| formula | space group | system | method | result |
|---|---|---|---|---|
| monoclinic GaAl3N4 | No. 6 | silicon incorporated on the aluminum sublattice, site 1b at 1.0 0.5 0.5 | HSE06 | charge-state transition level (+1/0) referenced to the VBM 4.88 eV; charge-state transition level (+1/0) under the CBM 0.05 eV |
| α-quartz SiO2 | P3221 | Al on Si's site next to Mg on Si's site | PBE0 | charge-state transition level (-1/-2) referenced to the VBM 3.75 eV |
| monoclinic LaBi3Te6 | No. 11 | native tellurium interstitial | r²SCAN+rVV10 with HSE06 band edges | charge-state transition level (+2/0) referenced to the VBM 0.33 eV; charge-state transition level (+2/0) under the CBM 0.80 eV |
| rhombohedral barium magnesium carbonate | No. 148 | oxygen monovacancy | HSE06 | charge-state transition level (+2/+1) referenced to the VBM 2.20 eV; charge-state transition level (+2/+1) under the CBM 4.06 eV; charge-state transition level (+1/0) referenced to the VBM 2.53 eV; charge-state transition level (+1/0) under the CBM 3.73 eV; charge-state transition level (0/-1) referenced to the VBM 5.61 eV; charge-state transition level (0/-1) under the CBM 0.65 eV |